{"formula": "FeMnNb4Ta4", "sg": "Cmmm, orthorhombic", "xc": "DFT-r2SCAN", "lowest zone-center optical phonon frequency (negative if imaginary) [1/cm]": 76.34}
{"formula": "ZnPtIrZr", "sg": "I-4m2, tetragonal", "xc": "DFT-PBEsol", "lowest zone-center optical phonon frequency (negative if imaginary) [1/cm]": 122.6, "phonon contribution to the basal-plane electrical resistivity at 300 K [μΩ cm]": 21.06, "300 K lattice-scattering resistivity along c [μΩ cm]": 4.066, "λep": 0.219, "electron MFP at 300 K [nm]": 15.24}